First-principles data

InAlN₂ (110) (I4̄2d) (8.3 Å film) was studied in PET-MAD-S 1.6+D3(BJ) (machine-learned potential), where its γ_surf equals 2.17 J/m^2.
PdCoO₂ delafossite (112̄0) (5.7 Å film) was studied in PBEsol+U (remark: doubtful: it includes the strain energy of another functional's geometry), where its γ_surf equals 1.82 J/m^2.
Within r2SCAN+D3(BJ)-ATM, chalcopyrite CdGeAs₂ (110) (16.8 Å film) is found to have a γ_surf of 0.70 J/m^2.
Within DFT (LDA), the (001) surface of CuAuSn (I4/mmm) (13.0 Å film) (remark: doubtful: it includes the strain energy of another functional's geometry) is found to have a γ_surf of 0.93 J/m^2.